Computed values

formula  system  method  remark  result
fluorinated MgO(111), with 13.1 bridging F per nm²  surface Mg atom (bonded to 3 F and 3 O; 1.0 Å below the surface's top heavy atom; one of 12 alike)  HSE06 ΔSCF on r2SCAN+rVV10 geometries  its lab check passed, but had no case like this  Mg 2p3/2 core-level shift with respect to the substrate line 0.76 eV
dehydrated amorphous SiO₂ with strained, exposed Si sites and 1.4 free OH/nm²  Mg atom (in C5H5Mg; bonded to 5 C, and to O of the surface) of reacted MgCp2 (split into C5H5Mg (on O) and C5H5 (on Si)), adsorbate coverage of 0.69 per nm²  r2SCAN ΔSCF on r2SCAN+rVV10 geometries  not checked against measurements; one small patch, and a learned potential made the glass; the surface is metastable, as it has a lower form; other products may be lower  core-level Mg 2p3/2 binding-energy shift (relative to Mg bonded to 10 C in gaseous MgCp2) 0.42 eV; initial-state part of the Mg 2p3/2 shift (relative to Mg bonded to 10 C in gaseous MgCp2) 0.75 eV; final-state (screening) part of the Mg 2p3/2 shift (relative to Mg bonded to 10 C in gaseous MgCp2) -0.33 eV
gaseous bis(ethylcyclopentadienyl)magnesium (Mg(EtCp)2)  Mg atom (bonded to 10 C), single molecule in vacuum  PBEsol ΔSCF on r2SCAN+rVV10 geometries  its lab check passed, but lacked some of these elements  core-level Mg 2p3/2 binding-energy shift (relative to Mg bonded to 10 C in gaseous MgCp2) -0.31 eV
amorphous InGaZnO4 with 6.9 OH per nm²  Mg atom (bonded to 6 C, and to 2 O of the surface) of intact adsorbed MgCp2, coverage 0.86 per nm²  HSE06 ΔSCF on r2SCAN+rVV10 geometries  not checked against measurements; one small patch, and a learned potential made the glass; the surface is metastable, as it has a lower form; partly dissociated, with a bond stretched by over 18%; a bond of the surface opens  core-level Mg 2p3/2 binding-energy shift (relative to Mg bonded to 10 C in gaseous MgCp2) -1.24 eV